Calculated properties

We ran TASK on an N vacancy near the Si3N4/polar-Al0.25Ga0.75N interfaces (a-Si3N4/Al0.25Ga0.75N(000-1) N-face, interface 2, 5.3 Å into the a-Si3N4, site bonded to 3 Si) (remark: one site in one model; includes a wider rearrangement of the stack; a lower state of another sort isn't counted; the same calculation in HSE06 missed its lab check) and found that its defect effective U parameter centered on charge state +1 is 2.51 eV and its defect effective U parameter centered on charge state 0 is -1.40 eV.
We ran PBEsol on r²SCAN geometries on the inversion domain boundary of the type IDB* on (10-10) in AlN in P63mc (under 2% tensile biaxial strain in the plane) (remark: not checked against measurements) and found that its fault energy per unit area is 182 mJ/m².
When perovskite SrTiO3 with 1 Hf for Ti in 4 formula units ((001) film at 0% biaxial strain, space group P1) is calculated with r²SCAN+rVV10 (remark: not checked against measurements; for one orientation of the dopants), the proportion of the valence band edge derived from oxygen states is 0.98, the Ti character of the CBM is 0.92 and the O character of the CBM is 0.06.
When surface decomposition of HCN* to CH* + N* on the Al termination of θ-CuAl2(001) is calculated with harmonic transition-state theory on rev-vdW-DF2 (remark: this method missed its lab check on barriers; the surface itself rearranges), the log10 of the forward rate coefficient in s⁻¹ at 200 °C is 3.1, the log10 of the forward rate coefficient in s⁻¹ at 300 °C is 4.9 and the log10 of the forward rate coefficient in s⁻¹ at 400 °C is 6.2.
When the reaction OH* + BuPO3H2 → O2P(OH)Bu* + H2O (BuPO3H2 = butylphosphonic acid) on amorphous SiO2 with 4.1 OH per 100 Å² of surface (1.45 nm² periodic slab model) is calculated with ωB97M-V//r²SCAN+rVV10 with a CCSD(T) cluster correction (remark: r2SCAN+rVV10 missed its lab check on barriers; one patch of a glass that a learned potential made; the slab has a lower form), the ΔE‡ relative to the separated reactants is -0.56 eV.
We ran HSE06 hybrid DFT on a Si vacancy near the SiO2/Si(111) interface (0.9 Å into Si from interface 1, site bonded to 1 O and 3 Si) (remark: one site in one model; shallow levels aren't counted; probably a metastable form) and found that its stable charge state at the Si CBM is -1 e.
When Si–N bond scission by NH4⁺/HF2⁻ in water for the Si(OH)3-N(SiH3)2 cluster model of silicon nitride (3 extra explicit H2O, [preassociated etchant] = 1 M, associative mechanism) is calculated with LC-ωPBE-D3(BJ)/SMD//B3LYP-D4 (remark: this method missed its lab check; ωB97M-V's Si-N barriers are far below those from measured etch rates), the maximum Gibbs energy rise from the reactants or any minimum to a later transition state at 25 °C is 72.3 kJ mol⁻¹ and the lg(k/s⁻¹) per bond from Eyring theory at 25 °C and c(preassociated etchant) = 1 mol/L is 0.1.
We ran rev-vdW-DF2 on decomposition of adsorbed CCHCHCC to adsorbed CHCC and adsorbed CHC on Al/Ni-terminated NiAl(110) (remark: not checked against measurements) and found that its energy change of the surface reaction, each species adsorbed on its own is 0.85 eV.
We ran CCSD(T)//ωB97X-D3(BJ) on the gas-phase dissociative ionization e⁻ + ReO3(NH2) → ReO2(NH2)⁺ + O + 2 e⁻ (remark: not checked against measurements; some of this molecule's thresholds have a large triples correction) and found that its thermodynamic threshold energy at 0 K is 14.73 eV.
We ran r2SCAN meta-GGA on Au diffusing interstitially in wurtzite gallium(III) nitride in P6_3mc (path: the lowest for long-range travel within one plane, charge +1) (remark: not checked against measurements) and found that its diffusion energy barrier is 1.03 eV, its ΔVm (> 0 if the migration barrier rises under compression) is 1.2 Å³, its strain derivative of the migration barrier for biaxial strain in the (001) plane (tensile positive) is -158 meV/%, its min. dE_m/dε over orientations (uniaxial stress ∥ [100], tensile ε > 0) is -102 meV/% and its largest (most positive) strain coefficient of the migration energy among orientations, under uniaxial tension along [100] is 42 meV/%.
We ran r2SCAN meta-GGA on a Pt interstitial defect (Pt_{i}) in 3C-silicon carbide and found that its QTAIM charge of the Pt atom with the defect in the +2 charge state is -0.79 e, its QTAIM charge of the Pt atom with the defect in the +1 charge state is -0.90 e and its QTAIM charge of the Pt atom with the defect in the 0 charge state is -1.00 e.
We ran HSE06 hybrid DFT on Ga-site Sn paired with a native O interstitial (Sn_{Ga}–O_{i}) in beta-gallia in C2/m (most stable configuration of each charge state) (remark: not checked against measurements) and found that its change in defect formation energy at -1.5% volumetric strain under hydrostatic deformation, charge state -1, Fermi level at the VBM is 213 meV, its change in defect formation energy at +1.5% volumetric strain under hydrostatic deformation, charge state -1, Fermi level at the VBM is -207 meV, its ΔE_form (-2% biaxial strain, (001) plane, q = -1, EF at VBM) is 357 meV, its ΔE_form (+2% biaxial strain, (001) plane, q = -1, EF at VBM) is -415 meV, its strain-induced shift in formation energy for charge state q = -1 with EF at the valence band maximum, uniaxial stress along [100], ε = -1% is -65 meV and its strain-induced shift in formation energy for charge state q = -1 with EF at the valence band maximum, uniaxial stress along [100], ε = +1% is 64 meV.
When CH3C(CH)CH3 adsorbed on the Mo/N-terminated (001) surface of β-Mo2N is calculated with rev-vdW-DF2 (remark: some starts fell apart, so it may be short-lived), the net charge of the adsorbed species by Bader analysis is -0.84 e, the ΔΦ_ads at an area of 1.08 nm² per adsorbate is -0.23 eV and the upper end of the adsorbate's harmonic vibrational spectrum is 3018 cm-1.
We ran scalar-relativistic r²SCAN on an isolated pair of neutral K and Rb atoms (lowest electronic state found, classical scattering by the repulsive part of the potential, Rb striking K at rest, by laboratory energy) (remark: not checked against measurements) and found that its elastic stopping cross section at 319 eV is 629 eV Å², its elastic stopping cross section at 956 eV is 1060 eV Å², its elastic stopping cross section at 3186 eV is 1670 eV Å² and its elastic stopping cross section at 9558 eV is 2410 eV Å².
We ran rev-vdW-DF2 on an ordered monolayer of the thiol C4H10S (R-SH → RS* + ½ H2, R = butyl) on pristine TiN(100) (remark: not checked against measurements; a small difference, which magnifies errors) and found that its energy change per molecule added on taking the packing density from 3.20 to 3.74 per nm² (negative if energy is released) is -1.1 eV and its energy change per molecule added on taking the packing density from 3.74 to 4.48 per nm² (negative if energy is released) is -1.5 eV.
We ran ωB97M-V/SMD//B3LYP-D4 on the first intermediate in the aqueous cleavage of the Si-N bond of Si(NH2)2F-NH2 (a cluster model of silicon nitride) by HF with H3O⁺ (3 further explicit waters, etchant at 1 mol/L, its parts already together, associative path; at this point: adduct) and found that its Si(central)–N(leaving) Wiberg index is 0.82, its central Si atomic charge (IAO) is 1.91 e and its net atomic charge of the leaving N from IAO population analysis is -1.03 e.
When the band of the Si-N stretch of NH2 bonded to Hf and Si (mixed with the motion of the slab's own bonds; one mode per cell) at the reacting site after the step N-H* + Hf(NMe2)4 → N-Hf(NMe2)3* + HNMe2 on β-Si3N4(0001) with NH2 and NH coverages of 6.0 and 6.0 nm⁻² (slab model with a cell area of 1.5 nm²) is calculated with r²SCAN+rVV10 (remark: such values missed their lab check in r2SCAN+rVV10; the product may have lower forms), the harmonic vibrational frequency is 792 cm-1 and the harmonic frequency ω of the deuterated analog (D for H) is 769 cm-1.
We ran one-shot HSE06 on r²SCAN+rVV10 orbitals and geometries on a substrate-free HfO2 film 2 cation layers thick, cut parallel to the (211) plane of the antipolar Pbca crystal (indices based on a 10.0 × 5.2 × 5.0 Å unit cell, bare surfaces) (remark: not checked against measurements; the k-mesh can miss a band edge) and found that its IP (average of both sides) is 7.67 eV, its χ (mean of both faces) is 2.15 eV and its theoretical band gap Eg (counting any surface states) is 5.52 eV.
We ran HSE06 hybrid DFT on O-site As (As_{O}) in monoclinic zirconium oxide (charge +2, spin 1/2, on the O site with 3 Zr at a mean 2.09 Å, about C1 symmetry, nucleus: O with 3 Zr at 2.10 to 2.23 Å and 1 As at 2.28 Å, 2.28 Å from the atom with the most spin) (remark: this charge is never the stable one) and found that its isotropic hyperfine parameter a for ¹⁷O is -20.8 MHz, its ¹⁷O dipolar hyperfine coupling T (A∥ = a_iso + 2T) is -9.16 MHz, its spin-up minus spin-down electron count in the atom's Voronoi cell is 0.058 electrons, its atomic s spin population ρs (PAW sphere) is 0.003 electrons and its l = 1 component of the spin population in the atom's PAW sphere is 0.043 electrons.
We ran G₀W₀@r²SCAN + r²SCAN relaxation energies on a Cu interstitial defect (Cu_{i}) in tetragonal magnesium fluoride (remark: a lower state may be missing; less sure for a partly filled d or f shell; a charge may not be stable; the host's gap may be too narrow; not converged with the cell's size; not checked against measurements) and found that its (+1/0) CTL above the VBM is 10.01 eV and its (0/-1) CTL above the VBM is 9.79 eV.
When a Mg interstitial defect (Mg_{i}) in 2H-molybdenum ditelluride in P6_3/mmc is calculated with r²SCAN+rVV10 with HSE06 band edges (remark: a further charge may be stable; a lower state may be missing), the most positive stable charge state is 2 e and the lowest stable charge state is 0.00 e.
We ran transition-state theory on rev-vdW-DF2//r²SCAN+rVV10 on the reaction Mo(CO)6 → Mo(CO)5* + CO at a full inhibitor layer of butylamine (bound by BuNH2 + OH* → C4H10N* + H2O; 3.6 per nm²), less one molecule per cell, on amorphous Al2O3 with 7.2 OH per 100 Å² of surface (1.11 nm² supercell, gas pressure 10 Pa) (remark: not checked against measurements; an unconfirmed saddle; one patch of a glass that a learned potential made; the slab has a lower form; with estimated vibrations) and found that its activation energy for reaction out of the adsorbed state from the Arrhenius equation at 250 °C is 1.12 eV, its log10[k(250 °C)/s⁻¹] for the adsorbed precursor state reacting is 1.6, its log10 of the backward rate constant (s⁻¹) at 250 °C is 12.8 and its decadic logarithm of the reaction probability per incident molecule at 250 °C is -10.9.
We ran PBE0-D3(BJ) on gaseous Zr(OMe)3(SH) and found that its permanent electric dipole moment is 3.48 D, its HOMO energy level is -6.81 eV, its theoretical energy difference between the LUMO and the HOMO is 6.36 eV, its ZPVE is 348.7 kJ mol⁻¹, its standard-state entropy at 298 K is 518 J/(mol K) and its harmonic wavenumber of the strongest infrared band is 1208 cm-1.
When aqueous Si–N bond cleavage by OH⁻ at a Si(NH2)-NH corner site of the Si4(NH)6 cage model of silicon nitride (other corners H-terminated) (3 added explicit waters, c(etchant) = 1 mol/L, along the associative path) is calculated with r²SCAN-D4/SMD//B3LYP-D4 (remark: this method missed its lab check; the change with temperature is unreliable; ωB97M-V's Si-N barriers are far below those from measured etch rates), the common logarithm of the transition-state theory (TST) rate per bond per second in 1 molar etchant at 80 °C is 4.0.